non-crystalline In-Ga oxide of metal composition In:Ga = 2:1, O atom (bonded to 3 Ga at 1.92 to 2.00 Å), non-defective cell, melt-quench realization 6; HSE06 on r2SCAN geometries (remark: such values missed their lab check; a learned potential made the glass; the sign means little, as η is near 1); ¹⁷O NMR quadrupolar coupling parameter C_Q: -2.21 MHz
transition state of the gas-phase abstraction Co(EtCp)2 + OH → Co(cyclo[C(CHCH3)CHCHCHCH])(EtCp) + H2O, triplet channel; ωB97X-D3(BJ); imag. freq. (abs. value): 1326 cm^-1; internuclear distance R(Co–O) of the additional bond between the two reactant fragments: 1.89 Å; Mayer bond order for the additional inter-reactant Co-O bond: 0.59; net charge of the first reactant fragment from Hirshfeld population analysis: 0.12 e; spin density summed over the first reactant's atoms: 1.93
Zn2SnO4 (P4122) doped with 3.1×10^21 cm^-3 In on Zn sites (12.5% substitution), neutral dopant in a periodic supercell, site coordinated by 4 O, undoped r2SCAN lattice parameters, site symmetry 2, without SOC; LAK on r2SCAN geometries (remark: the same calculation in HSE06 missed its lab check; another form is close in energy, and other methods may prefer it); band-filling shift of the absorption edge for as many electrons in the rigid bands of the dopant-free host: 1.902 eV; optical effective mass for the same electron doping modeled by a rigid Fermi-level shift in the undoped host: 0.575 m_e; unscreened plasma energy Ep for an equal density of conduction electrons in the frozen band structure of the undoped crystal: 2.72 eV
rhodium interstitial in amorphous ZrSiO4, charge state 0, averaged over cells; r2SCAN (remark: a learned potential made the glass); Q_Bader(Rh) at the initial minimum of the migration path: 0.29 e; total spin magnetic moment at the initial NEB endpoint: 1 μB; distance from Rh to its nearest atom at the start of migration: 2.07 Å; glass strain energy at the initial minimum of the migration path: 0.80 eV
gas-phase ZrF4⁺ production via e⁻ + ZrF4(CO) → ZrF4⁺ + CO + 2e⁻; CCSD(T)//ωB97X-D3(BJ) (remark: not checked against measurements); thermodynamic energy threshold E_thr at 0 K: 14.41 eV
reactant complex (RC) of the oxidative addition Ni(CO)3(g) + PH3(g) → NiH(PH2)(CO)3(g), spin-zero state; PW6B95-D3(BJ)//ωB97X-D3(BJ) (ωB97X-V for some structures) (remark: not checked against measurements); ΔH_298 with respect to the isolated reactants: -75.1 kJ/mol
rearranged, initially bare monoclinic ZrO2(001) surface in which 8.4 O atoms per nm² have each been replaced by 2 F, removal of one surface atom as ZrF4(g), periodic surface cell, 1.07 nm² in area; rev-vdW-DF2//r2SCAN+rVV10 (remark: not checked against measurements; a rebuilt layer, which a real surface needn't reach; an upper bound); ΔE_rem (minimum over sites found, any ligands supplied by the surface): 2.71 eV
IrF6 + GeH3 → IrF5 + GeH3F (abstraction, gas phase); r2SCAN-D4//ωB97X-D3(BJ) (remark: the same calculation in ωB97M-V missed its lab check on transition metals' reaction enthalpies; a ground state's spin is unsure; strong spin-orbit coupling is left out); ΔrH(298 K): -132.2 kJ/mol